Computed values

| crystal | symmetry | case | method | remark | result |
|---|---|---|---|---|---|
| rhombohedral Cu$_{3}$Sr | R$\bar{3}$m | silver atom occupying a copper lattice site (AgCu) (site 1 of 2), 1 of 24 replaced | DFT (PBEsol) | - | DOS near E$_{F}$ (about ±0.4 eV) 0.399 states/eV per atom |
| rhombohedral Sn$_{4}$PdIr$_{2}$ | R$\bar{3}$m | - | HSE06 hybrid DFT | - | DOS near E$_{F}$ (about ±0.4 eV) 0.344 states/eV per atom |
| trigonal PtFe$_{8}$Ti$_{3}$ | P3m1 | neutral vacancy on the iron sublattice (VFe) (site 2 of 4), cell size N$_{atoms}$ = 36 | r²SCAN+rVV10 | doubtful | DOS near E$_{F}$ (about ±0.4 eV) 0.731 states/eV per atom; spin polarization near the Fermi level -31.84 %; M$_{tot}$ per cell 46.86 μB; highest spin moment of any atom 2.751 μB |
| SrPtCu4 | P-6m2 | Ni substituting for Cu (6-fold site), 1 in 24 | r2SCAN meta-GGA | - | DOS near E$_{F}$ (about ±0.4 eV) 0.306 states/eV per atom |